1. trigonal molybdenum zirconium nitride (Mo<sub>2</sub>ZrN<sub>3</sub>) [No. 164]: DFT (PBE) density of states within about 0.4 eV of the Fermi energy 0.552 states/eV per atom
2. WTiO4 [Pnc2], -2.4% uniaxial strain along [100], other dimensions held: DFT (PBE) density of states within about 0.4 eV of the Fermi energy 0.619 states/eV per atom, strain energy per atom 6.491 meV per atom, tension-positive uniaxial stress -8.465 GPa
3. monoclinic zirconium tungsten sulfide (ZrWS<sub>4</sub>) [No. 7]: DFT (r2SCAN) density of states within about 0.4 eV of the Fermi energy 0.383 states/eV per atom
4. monoclinic cobalt nickel silicide (Co<sub>3</sub>Ni<sub>2</sub>Si<sub>10</sub>) [No. 12], -1% uniaxial strain along [001]: DFT (PBEsol) density of states within about 0.4 eV of the Fermi energy 0.210 states/eV per atom, strain energy per atom 1.195 meV per atom, tension-positive uniaxial stress -2.985 GPa
5. orthorhombic TaHfCN [No. 31]: DFT (PBE) density of states within about 0.4 eV of the Fermi energy 0.567 states/eV per atom
6. TiNbSi4 [P21/m], on the lattice of TiVSi4: WC density of states within about 0.4 eV of the Fermi energy 0.390 states/eV per atom
7. monoclinic hafnium titanium vanadium oxide (HfTiV<sub>2</sub>O<sub>8</sub>) [No. 6]: DFT (PBEsol) density of states within about 0.4 eV of the Fermi energy 0.225 states/eV per atom, near-E<sub>F</sub> spin polarization 74.14 %, maximum local spin moment 1.009 Bohr magnetons
8. CrTiCN [Cm]: PW91 density of states within about 0.4 eV of the Fermi energy 0.280 states/eV per atom, maximum local spin moment 2.079 Bohr magnetons
9. Co2RhNiP2 [P-62m]: DFT (PBEsol) (remark: doubtful) density of states within about 0.4 eV of the Fermi energy 0.809 states/eV per atom, near-E<sub>F</sub> spin polarization -38.75 %
10. trigonal intermetallic Ag<sub>2</sub>Au<sub>7</sub>Sn<sub>2</sub>Bi [No. 156]: WC density of states within about 0.4 eV of the Fermi energy 0.276 states/eV per atom
11. W3MoTe8 [Pm], +3% biaxial strain in the (001) plane: PBE+D3(BJ) density of states within about 0.4 eV of the Fermi energy 0.349 states/eV per atom, strain energy per atom 21.30 meV per atom, average in-plane normal stress (+ tensile, − compressive) 4.640 GPa
12. cubic vanadium aluminum nitride (V<sub>3</sub>Al<sub>2</sub>N) [No. 213], +1% biaxial strain in the (001) plane: DFT (r2SCAN) density of states within about 0.4 eV of the Fermi energy 0.559 states/eV per atom, strain energy per atom 2.899 meV per atom, average in-plane normal stress (+ tensile, − compressive) 3.972 GPa
13. rhombohedral intermetallic IrCo [No. 166], -1% biaxial strain in the (0001) plane: DFT (PBEsol) density of states within about 0.4 eV of the Fermi energy 1.273 states/eV per atom, maximum local spin moment 1.411 Bohr magnetons, strain energy per atom 5.878 meV per atom, average in-plane normal stress (+ tensile, − compressive) -7.621 GPa
14. CoPdSi4 [R-3m], -2% uniaxial strain along [0001]: rSCAN (remark: doubtful: the average over energy may be far from the value at the Fermi level itself, and can even change the other way) density of states within about 0.4 eV of the Fermi energy 0.206 states/eV per atom
15. tetragonal intermetallic IrRu [No. 123], on the lattice of IrMn: DFT (LDA) density of states within about 0.4 eV of the Fermi energy 0.826 states/eV per atom
16. tetragonal intermetallic Al<sub>9</sub>PtNi<sub>2</sub> [No. 123]: DFT (PBE) density of states within about 0.4 eV of the Fermi energy 0.439 states/eV per atom
17. Sn2Si4C3Ge3 [Cm], +2.4% biaxial strain in the (010) plane, other dimensions held: DFT (PBEsol) density of states within about 0.4 eV of the Fermi energy 0.201 states/eV per atom, strain energy per atom 15.37 meV per atom, average in-plane normal stress (+ tensile, − compressive) 5.673 GPa
18. cubic molybdenum indium selenide (Mo<sub>4</sub>InSe<sub>8</sub>) [No. 216]: PW91 (remark: doubtful) density of states within about 0.4 eV of the Fermi energy 0.386 states/eV per atom
19. TaNb2N3 [C2/m], at 2.5 GPa: DFT (PBEsol) density of states within about 0.4 eV of the Fermi energy 0.408 states/eV per atom
20. tetragonal lanthanum ruthenium aluminum oxide (La<sub>3</sub>RuAl<sub>2</sub>O<sub>9</sub>) [No. 123]: revTPSS density of states within about 0.4 eV of the Fermi energy 0.191 states/eV per atom
21. tetragonal intermetallic Y<sub>3</sub>Al<sub>2</sub> [No. 136], +2.4% uniaxial strain along [001], other dimensions held: DFT (LDA) density of states within about 0.4 eV of the Fermi energy 1.170 states/eV per atom, strain energy per atom 4.235 meV per atom, tension-positive uniaxial stress 2.282 GPa
22. tetragonal intermetallic RuCoSn<sub>8</sub> [No. 120]: vdW-DF-cx density of states within about 0.4 eV of the Fermi energy 0.462 states/eV per atom
23. trigonal Mo<sub>2</sub>Nb<sub>2</sub>S<sub>3</sub>Se<sub>5</sub> [No. 156]: PBE+D3(BJ) (remark: doubtful) density of states within about 0.4 eV of the Fermi energy 0.371 states/eV per atom
24. rhombohedral magnesium titanium oxide (MgTi<sub>4</sub>O<sub>8</sub>) [No. 166], -1.6% biaxial strain in the (0001) plane: DFT (r2SCAN) density of states within about 0.4 eV of the Fermi energy 0.335 states/eV per atom, strain energy per atom 6.856 meV per atom, average in-plane normal stress (+ tensile, − compressive) -5.846 GPa